We ran DFT (r2SCAN) on orthorhombic CoNbB (space group Pnma, no. 62) (ISPIN = 1) and found that its bulk modulus B_0 is 280 GPa. We ran hybrid DFT (HSE06) on orthorhombic GaAuTe2 (space group Ibam, no. 72) and found that its calculated lowest direct bandgap is 0.34 eV. We ran DFT (r2SCAN) on tetragonal Ni2Rb7F11 (space group I4/mmm, no. 139) and found that its formation energy is -2.75 eV/atom. When monoclinic Co4La4O11 (space group Pm, no. 6) is calculated with r2SCAN+U, the cell volume per atom is 12.6 Å³/atom.